Computed values

Calculations on CaSc$_4$Ag$_5$ in P4/mmm with r2SCAN yield a real part ε$_1$ of the complex permittivity for 633 nm light of -3.1 and an ε$_2$ at 633 nm of 6.7.
With r2SCAN, we obtain for YPdGa$_3$ in Pnma a real part ε$_1$ of the complex permittivity for 633 nm light of 1.8 and an ε$_2$ at 633 nm of 22.
Calculations on Y$_4$Cu$_3$Zn in Pmmm with r2SCAN yield a real part ε$_1$ of the complex permittivity for 633 nm light of -1.7 and an ε$_2$ at 633 nm of 8.5.
Calculations on Ca$_3$MnAl$_3$Si$_2$ in P$\bar{6}$2m with r2SCAN yield a real part ε$_1$ of the complex permittivity for 633 nm light of 7.8 and an ε$_2$ at 633 nm of 18.
With r2SCAN, we obtain for Sc$_4$RhAg$_2$In in R$\bar{3}$m a real part ε$_1$ of the complex permittivity for 633 nm light of -0.45 and an ε$_2$ at 633 nm of 12.
Calculations on NiGaSi in P4/nmm with r2SCAN yield a real part ε$_1$ of the complex permittivity for 633 nm light of -0.33 and an ε$_2$ at 633 nm of 7.2.
With r2SCAN, we obtain for LaCo$_2$C$_2$ in I4/mmm a real part ε$_1$ of the complex permittivity for 633 nm light of 2.5 and an ε$_2$ at 633 nm of 19.
With r2SCAN, we obtain for Ta2CuSi in Amm2 a real part ε$_1$ of the complex permittivity for 633 nm light of 2.1 and an ε$_2$ at 633 nm of 22.
With r2SCAN, we obtain for YFe$_2$B$_2$ in I4/mmm a real part ε$_1$ of the complex permittivity for 633 nm light of 4.9 and an ε$_2$ at 633 nm of 16.
Calculations on TaMoC in P4/nmm with r2SCAN yield a real part ε$_1$ of the complex permittivity for 633 nm light of 4.0 and an ε$_2$ at 633 nm of 26.
Calculations on Ca$_2$IrAgC in P4/mmm with r2SCAN yield a real part ε$_1$ of the complex permittivity for 633 nm light of -0.81 and an ε$_2$ at 633 nm of 6.1.
Calculations on Hf$_4$AlGe in I422 with r2SCAN yield a real part ε$_1$ of the complex permittivity for 633 nm light of 4.5 and an ε$_2$ at 633 nm of 15.
With r2SCAN+U, we obtain for BiCu$_3$O$_4$ in Pm$\bar{3}$n a real part ε$_1$ of the complex permittivity for 633 nm light of 6.6 and an ε$_2$ at 633 nm of 0.27.
Calculations on YNbSn in P4/nmm with r2SCAN yield a real part ε$_1$ of the complex permittivity for 633 nm light of 6.4 and an ε$_2$ at 633 nm of 18.
With r2SCAN, we obtain for CaIrGe$_2$ in Cmcm a real part ε$_1$ of the complex permittivity for 633 nm light of 1.7 and an ε$_2$ at 633 nm of 13.
Calculations on Co$_2$Sb$_3$Te in Pm with r2SCAN yield a real part ε$_1$ of the complex permittivity for 633 nm light of 18 and an ε$_2$ at 633 nm of 22.
With r2SCAN, we obtain for Y8CSe3S4 in R-3m a real part ε$_1$ of the complex permittivity for 633 nm light of -2.7 and an ε$_2$ at 633 nm of 4.2.
Calculations on ScFe4In in F-43m with r2SCAN yield a real part ε$_1$ of the complex permittivity for 633 nm light of -4.5 and an ε$_2$ at 633 nm of 18.
With r2SCAN, we obtain for Ni₂TbB₂C in I4/mmm, #139 a real part ε$_1$ of the complex permittivity for 633 nm light of 2.9 and an ε$_2$ at 633 nm of 18.
With r2SCAN, we obtain for Ta$_{11}$Nb$_4$B$_{20}$ in Immm a real part ε$_1$ of the complex permittivity for 633 nm light of -2.0 and an ε$_2$ at 633 nm of 18.
With r2SCAN, we obtain for LaAs2 in I41/amd a real part ε$_1$ of the complex permittivity for 633 nm light of 0.43 and an ε$_2$ at 633 nm of 11.
Calculations on Ca2TaIr4Ga3 in P-4m2 with r2SCAN yield a real part ε$_1$ of the complex permittivity for 633 nm light of -3.9 and an ε$_2$ at 633 nm of 22.
With r2SCAN, we obtain for YRuP in Pnma a real part ε$_1$ of the complex permittivity for 633 nm light of 5.3 and an ε$_2$ at 633 nm of 14.
Calculations on Rh$_2$MoIn in P4/mmm with r2SCAN yield a real part ε$_1$ of the complex permittivity for 633 nm light of -2.2 and an ε$_2$ at 633 nm of 30.